Q: What does PBEsol give for tetragonal Cu4 Sb1 Sn1 (P4/mmm, tetragonal)?
A: The lowest optical phonon at the zone centre (negative if imaginary) is 36.76 cm⁻¹.

Task: estimate the HSE06 result for cubic Ga1 Mo2 Ni1 (F-43m, cubic).
Answer: elastic constant C11 208.0 GPa, elastic constant C12 225.7 GPa and elastic constant C44 84.60 GPa

Task: estimate the r²SCAN result for Li2LaYTe4 (P2/m).
Answer: volume 31 Å³/atom

Task: estimate the r²SCAN result for MnCoNiTl (F-43m).
Answer: lowest optical phonon at the zone centre (negative if imaginary) 167.5 cm⁻¹

Q: What does PBEsol give for orthorhombic Nb1 Ru5 (Cmmm, orthorhombic)?
A: The transverse speed of sound in a polycrystal is 3.503 km/s and the elastic Debye temperature is 482.4 K.

Task: estimate the LDA result for monoclinic S3 Sc1 Y1 (C2/m, monoclinic).
Answer: volume 22 Å³/atom

Q: What does BEEF-vdW give for CsAuZrF6 (C2) (remark: doubtful: it relaxed to a cell whose proportions differ from the given one's by over 8%)?
A: The volume is 23 Å³/atom.

Q: What does r²SCAN give for Ge2Si3C3 (P3m1) (+3% shear strain between [11-20] and [1-100]) (remark: without LO-TO splitting)?
A: The highest zone-center phonon is 810 cm-1.

Task: estimate the r²SCAN result for rhombohedral Rb1 Sb1 Te2 (R3m, rhombohedral).
Answer: formation energy -0.6 eV/atom

Task: estimate the HSE06 result for orthorhombic Hf1 Ni1 Si3 Zr1 (Amm2, orthorhombic).
Answer: formation energy -0.5 eV/atom

Q: What does HISS+SOC give for tetragonal Cl2 Cs2 I2 Sn1 (I4/mmm, tetragonal)?
A: The volume is 43 Å³/atom.

Q: What does G0W0+BSE give for chalcopyrite MgSiN2?
A: The refractive index at 589 nm with excitons is 2.102.